First-principles data

With GGA-PBEsol, we obtain for a (100)-oriented surface of monoclinic W3Mo2 (No. 12) (thickness t = 13.0 Å) (remark: doubtful: it includes the strain energy of another functional's geometry) a surface energy of 3.70 J/m2.
Calculations on the (001) surface of Mn2Co (Fmmm) (12.0 Å film) with GGA-PBEsol yield a surface energy of 3.29 J/m2.
Calculations on a (100)-oriented surface of orthorhombic TaNbN2 (No. 44) (thickness t = 10.1 Å) with GGA-PBE (remark: doubtful: it includes the strain energy of another functional's geometry) yield a surface energy of 3.25 J/m2.
Calculations on the (110) surface of NiSi (Pmmn) (11.0 Å film) with r²SCAN (remark: doubtful: it includes the strain energy of another functional's geometry) yield a surface energy of 0.98 J/m2.
With GGA-PBE, we obtain for the (100) surface of WMo (Cmmm) (9.5 Å film) a surface energy of 3.63 J/m2.
With GGA-PBE, we obtain for a (11-20)-oriented surface of hexagonal MgSnN2 (No. 187) (thickness t = 7.5 Å) a surface energy of 0.98 J/m2.
Calculations on a (11-20)-oriented surface of trigonal HgSiN2 (No. 156) (thickness t = 9.4 Å) with r²SCAN (remark: doubtful: it includes the strain energy of another functional's geometry) yield a surface energy of -0.96 J/m2.
Calculations on a (101)-oriented surface of rutile TiO2 (No. 136) (thickness t = 9.9 Å) with PBE+U (remark: doubtful: it includes the strain energy of another functional's geometry) yield a surface energy of 1.32 J/m2. Experimentally, TiO2 (rutile, P42/mnm) has a mean surface energy of 2.2 J/m² (anhydrous surface).
Calculations on a (001)-oriented surface of cubic AlN (No. 225) (thickness t = 8.1 Å) with rVV10 yield a surface energy of 1.54 J/m2.
Calculations on a (0001)-oriented surface of ilmenite CdSnO3 (thickness t = 10.0 Å) with GGA-PBEsol yield a surface energy of 0.58 J/m2.
Calculations on the (110) surface of CoCu2 (I4/mmm) (8.7 Å film) with RPBE (remark: doubtful: it includes the strain energy of another functional's geometry) yield a surface energy of 1.43 J/m2.
Calculations on the (010) surface of NiCu5 (C2/m) (3.8 Å film) with GGA-PBE (remark: doubtful: it includes the strain energy of another functional's geometry) yield a surface energy of 1.59 J/m2.
With RPBE, we obtain for a (11-20)-oriented surface of hexagonal TaNbC2 (No. 187) (thickness t = 7.6 Å) (remark: doubtful: it includes the strain energy of another functional's geometry) a surface energy of 2.41 J/m2.
Calculations on a (11-20)-oriented surface of hexagonal Na3Li3Bi2 (No. 187) (thickness t = 10.4 Å) with GGA-PBE yield a surface energy of 0.28 J/m2.
Calculations on a (10-10)-oriented surface of 3R-CuInO2 (thickness t = 4.8 Å) with GGA-PBE yield a surface energy of 1.34 J/m2.
With GGA-PBEsol, we obtain for a (11-20)-oriented surface of rhombohedral PtCuAl4 (No. 166) (thickness t = 4.1 Å) a surface energy of 1.48 J/m2.
With LDA, we obtain for a (110)-oriented surface of tetragonal HfZrO4 (No. 88) (thickness t = 7.1 Å) a surface energy of 1.41 J/m2.
Calculations on a (110)-oriented surface of fcc Pd (thickness t = 6.9 Å) with MEAM (force field) yield a surface energy of 1.73 J/m2. Experiment gives Pd (fcc, Fm-3m) a mean surface energy of 2.1 J/m².
Calculations on a (010)-oriented surface of monoclinic Cd3ZnS2Se2 (No. 8) (thickness t = 6.2 Å) with GGA-PBEsol yield a surface energy of 0.38 J/m2.
With GGA-PBEsol, we obtain for the (001) surface of CoPdGe2 (P21) (4.9 Å film) a surface energy of 0.95 J/m2.
With GGA-PBE, we obtain for the (11-20) surface of InAlAsSb (P3m1) (13.0 Å film) (remark: doubtful: it includes the strain energy of another functional's geometry) a surface energy of 0.42 J/m2.
Calculations on a (110)-oriented surface of rock-salt ZrN (No. 225) (thickness t = 8.0 Å) with WC (remark: doubtful: it includes the strain energy of another functional's geometry) yield a surface energy of 2.93 J/m2.
With GGA-PBEsol, we obtain for the (100) surface of PtNiSi2 (Pmn21) (3.5 Å film) (remark: doubtful: it includes the strain energy of another functional's geometry) a surface energy of 1.97 J/m2.
With r²SCAN, we obtain for the (001) surface of PdSn4 (Ccce) (6.4 Å film) (remark: doubtful: it includes the strain energy of another functional's geometry) a surface energy of 0.64 J/m2.